crystal; system; method; remark; result
Si(001) 2×1 surface with the first layer replaced by Ge, without co-adsorbates; "reaction BH* → B* + H* (decomposition of an adsorbed fragment; the group's H moves to a surface Ge atom that is three or more bonds from its site) bridging neighbouring atoms of two dimers in one row (Ge and Ge), periodic surface cell, 2.36 nm²"; transition-state theory on rev-vdW-DF2//r²SCAN+rVV10; "r2SCAN+rVV10 missed its lab check on barriers; a lower path may exist; a spin crossing wasn't calculated; a state with two lone dangling bonds may have a lower, spin-polarized form; the reference surface relaxed to a lower form; the surface rearranged as it relaxed"; "log10 of the rate constant in s⁻¹ at 400 °C -3.7; log10 of the rate constant in s⁻¹ at 600 °C 0.3; log10 of the rate constant in s⁻¹ at 800 °C 2.8; log10 of the rate constant in s⁻¹ at 1000 °C 4.5"
a-SiO2 with 4.1 surface OH sites per nm²; "etch step (*O)2SiCl2 + HCl(g) + H2O(g) → (*O)SiCl3 + *OH + H2O(g) (HCl breaking the Si-O back bond, with H2O as the proton's relay; once the site has reacted with 1 HCl), central Si with r(Si–O) = 1.60, 1.61 Å and r(Si–Cl) = 2.02, 2.04 Å before reaction, scissile bond 1.61 Å, A_cell = 1.45 nm²"; transition-state theory on HSE06-D3(BJ)//r²SCAN+rVV10; "r2SCAN+rVV10 missed its lab check on barriers; one patch of a glass that a learned potential made; one site of one small amorphous model; the products lie above the transition state; the surface is metastable, as it has a lower form"; "log10 of the rate constant in s⁻¹ for reaction from the adsorbed state at 25 °C -6.6; log10 of the rate constant in s⁻¹ for reaction from the adsorbed state at 250 °C 1.3; log10 of the rate constant in s⁻¹ for reaction from the adsorbed state at 600 °C 5.4"
clean (11-20) GaN; "reaction AlCl3(g) → AlCl2* + Cl* (dissociative adsorption; AlCl2 goes to the N atom and Cl to the Ga atom) at two bonded surface atoms (bare Ga and bare N), slab area 1.14 nm² per cell"; transition-state theory on r²SCAN+rVV10; this method missed its lab check on barriers; "log10 of the rate constant (s⁻¹) for reaction from the adsorbed state at 700 °C 4.6; log10 of the rate constant (s⁻¹) for reaction from the adsorbed state at 900 °C 6.0; log10 of the rate constant (s⁻¹) for reaction from the adsorbed state at 1100 °C 7.1"
H-covered Si(001)-(2×1) with unrebonded SB step edges, apart from the reacting sites; reaction Si2H6(g) → SiH3* + SiH3* (dissociative adsorption) at two neighbouring atoms of a step's edge (bare Si and bare Si), periodic surface cell, 4.73 nm²; transition-state theory on r²SCAN+rVV10; "this method missed its lab check on barriers; a spin crossing wasn't calculated; its electronic state is in doubt"; "log10 of the rate constant in s⁻¹ from the adsorbed state at 800 °C 8.6; log10 of the rate constant in s⁻¹ from the adsorbed state at 1000 °C 9.2"
clean silicon (001) 2×1 surface with one antimony atom just beneath the site; reaction SiH2Cl2(g) → SiHCl2* + H* (dissociative adsorption) at the two atoms of one dimer (bare Si and bare Si), periodic surface cell, 2.36 nm²; transition-state theory on HSE06-D3(BJ)//r²SCAN+rVV10; "r2SCAN+rVV10 missed its lab check on barriers; its electronic state is in doubt"; "log10 of the rate constant in s⁻¹ from the adsorbed state at 800 °C 10.9; log10 of the rate constant in s⁻¹ from the adsorbed state at 1000 °C 11.1"
hydroxylated monoclinic HfO2(-111), with 2.3 terminal OH and 2.3 bridging OH per nm²; reaction O-H* + HfBr4 → O-HfBr3* + HBr (first ligand exchange), 1.31 nm² cell; transition-state theory on r²SCAN+rVV10; "this method missed its lab check on barriers; a lower path may exist; other bonds change too; the products lie above the transition state"; "log10 of the rate constant in s⁻¹ from the adsorbed state at 100 °C 2.9; log10 of the rate constant in s⁻¹ from the adsorbed state at 200 °C 5.0; log10 of the rate constant in s⁻¹ from the adsorbed state at 300 °C 6.3; log10 of the rate constant in s⁻¹ from the adsorbed state at 400 °C 7.2"
amorphous Si3N4 with 4.3 NH2 and 4.3 NH per nm²; reaction N-H* + Hf(NMe2)4 → N-Hf(NMe2)3* + HNMe2 (first ligand exchange), 1.16 nm² cell; transition-state theory on rev-vdW-DF2//r²SCAN+rVV10; "r2SCAN+rVV10 missed its lab check on barriers; a more strongly bound state lies off this path; its edge-sharing tetrahedra may be unusually reactive; one patch of a glass that a learned potential made"; "log10 of the rate constant in s⁻¹ from the adsorbed state at 100 °C 9.2; log10 of the rate constant in s⁻¹ from the adsorbed state at 200 °C 9.9; log10 of the rate constant in s⁻¹ from the adsorbed state at 300 °C 10.3; log10 of the rate constant in s⁻¹ from the adsorbed state at 400 °C 10.6"
otherwise H-covered 4H-SiC(000-1) with bilayer steps; reaction Br* + H* → HBr(g) (recombinative desorption) at an atom of a step's edge and the lower terrace's nearest (Si-Br and C-H), 2.62 nm² cell; transition-state theory on RPBE//r²SCAN+rVV10; "r2SCAN+rVV10 missed its lab check on barriers; a spin crossing wasn't calculated; the products lie above the transition state"; "log10 of the rate constant in s⁻¹ at 1100 °C 1.7; log10 of the rate constant in s⁻¹ at 1350 °C 3.8; log10 of the rate constant in s⁻¹ at 1600 °C 5.3"